Simulation summary

amorphous SiO₂ surface at a coverage of 4.1 OH per nm², surface O atom (bonded to Si, and to Sn of the adsorbate; 0.2 Å below the adsorbate-free surface's top heavy atom; one of 2 alike) beside the adsorbed product of the step O-H* + O-Sn(NMe2)3* → (O)2Sn(NMe2)2* + HNMe2 (earlier: Sn(NMe2)4 binds at O-H and loses NMe2 as HNMe2), surface concentration Γ = 0.69 nm⁻² | r2SCAN+rVV10 (remark: one small patch, and a learned potential made the glass; the surface is metastable, as it has a lower form; the product may have lower forms) | internuclear distance of the oxygen-silicon bond 1.61 Å | O–Sn(ads) bond length 1.96 Å
parallel bilayer WS₂ on the sliding pathway with initial state AbA BcB and final state AbA CaC, with +2% biaxial strain applied, stacking notation starts at the bottom, capitals mark anions | LDA (remark: not checked against measurements; the LDA lacks long-range dispersion) | Eb 12.39 meV/Å²